With HSE06, we obtain for neutral P_{Ni} in SrCoNiP2 (I-4m2) (25 atoms/cell) a density of states within about 0.4 eV of the Fermi level of 0.314 states/eV per atom, a spin polarisation near the Fermi level of 10.16 %, a net spin moment of the cell of 8.004 μB and a largest spin moment on one atom of 1.480 μB.
Calculations on the (001) surface of Ta3Nb8 (C2/m) (12.4 Å film) with SOGGA yield a work function of 3.80 eV.
With r2SCAN-L, we obtain for the (100) Ti2Al5 surface (C2/m) (film 11.3 angstroms in thickness) (remark: doubtful: it includes the strain energy of another functional's geometry) a surface energy of 1.84 J/m².
Calculations on neutral V_{La} (next to 3 Pd and 4 Zn) in La2PdZn (P2_1/m) (32 atoms/cell) with r2SCAN yield a density of states within about 0.4 eV of the Fermi level of 0.897 states/eV per atom.
With LAK, we obtain for Ag substituting for Cu in stannite Cu2CdSiTe4 (I-42m) (1 in 8) a calculated widest gap near the Fermi level of 0.876 eV and a calculated gap between filled and empty levels of 0.876 eV.
With rVV10, we obtain for HfSbSe4 (C2/m) an energy of formation of -0.68 eV per atom.
With PBEsol, we obtain for As substituting for Sb in Ba2MgSbO6 (Fm-3m) (1 in 4) a density of states within about 0.4 eV of the Fermi level of 0.620 states/eV per atom.
Calculations on the (001) ZrIr2 surface (I4_1/amd) (film 18.5 angstroms in thickness) with PET-OMat-S (machine-learned potential) yield a surface energy of 2.16 J/m².